{"formula": "lanthanum scandium phosphide LaSc2P3", "sg": "P-3m1, no. 164", "xc": "r²SCAN", "average atomic basin volume of lanthanum from Bader analysis [Å^3]": 21.1, "average atomic basin volume of scandium from Bader analysis [Å^3]": 11.0, "average atomic basin volume of phosphorus from Bader analysis [Å^3]": 28.9}
{"formula": "KSb3O4Cl2", "sg": "Amm2, no. 38", "xc": "r²SCAN", "average atomic basin volume of potassium from Bader analysis [Å^3]": 17.5, "average atomic basin volume of antimony from Bader analysis [Å^3]": 18.6, "average atomic basin volume of oxygen from Bader analysis [Å^3]": 13.4, "average atomic basin volume of chlorine from Bader analysis [Å^3]": 28.7}
{"formula": "C8H12N2O3", "sg": "P-1", "xc": "r2SCAN+rVV10", "average atomic basin volume of carbon from Bader analysis [Å^3]": 9.1, "average atomic basin volume of hydrogen from Bader analysis [Å^3]": 5.0, "average atomic basin volume of oxygen from Bader analysis [Å^3]": 17.4, "average atomic basin volume of nitrogen from Bader analysis [Å^3]": 11.3}
{"formula": "barium palladium platinum germanide Ba2Pd6PtGe", "sg": "C2/m, no. 12", "xc": "r²SCAN", "average atomic basin volume of barium from Bader analysis [Å^3]": 25.7, "average atomic basin volume of palladium from Bader analysis [Å^3]": 20.8, "average atomic basin volume of platinum from Bader analysis [Å^3]": 25.1, "average atomic basin volume of germanium from Bader analysis [Å^3]": 16.5}
{"formula": "La-Rh-Al compound La2RhAl3", "sg": "P63/mmc, no. 194", "xc": "r²SCAN", "average atomic basin volume of lanthanum from Bader analysis [Å^3]": 22.7, "average atomic basin volume of rhodium from Bader analysis [Å^3]": 28.8, "average atomic basin volume of aluminum from Bader analysis [Å^3]": 17.7}
{"formula": "barium silver aluminum germanide Ba2AgAl3Ge4", "sg": "P-4m2, no. 115", "xc": "r²SCAN", "average atomic basin volume of barium from Bader analysis [Å^3]": 25.8, "average atomic basin volume of silver from Bader analysis [Å^3]": 21.8, "average atomic basin volume of aluminum from Bader analysis [Å^3]": 12.0, "average atomic basin volume of germanium from Bader analysis [Å^3]": 29.7}
{"formula": "Sr-Ca-Pd-Zn compound Sr2CaPd4Zn3", "sg": "P-4m2, no. 115", "xc": "r²SCAN", "average atomic basin volume of strontium from Bader analysis [Å^3]": 19.5, "average atomic basin volume of calcium from Bader analysis [Å^3]": 13.8, "average atomic basin volume of palladium from Bader analysis [Å^3]": 26.2, "average atomic basin volume of zinc from Bader analysis [Å^3]": 18.3}
{"formula": "Ba2Nd2Cu2Ti2O11", "sg": "P4/mmm", "xc": "r2SCAN+U", "average atomic basin volume of barium from Bader analysis [Å^3]": 21.7, "average atomic basin volume of neodymium from Bader analysis [Å^3]": 15.6, "average atomic basin volume of copper from Bader analysis [Å^3]": 9.9, "average atomic basin volume of titanium from Bader analysis [Å^3]": 6.6, "average atomic basin volume of oxygen from Bader analysis [Å^3]": 12.2}